Formula & Space group & Method & Average Y Bader charge [e] & Average Au Bader charge [e] & Average C Bader charge [e] & Average Sb Bader charge [e] \\
\hline
Y4AuC2Sb & P-6m2 & DFT (r2SCAN) & 1.76 & -1.23 & -2.29 & -1.20 \\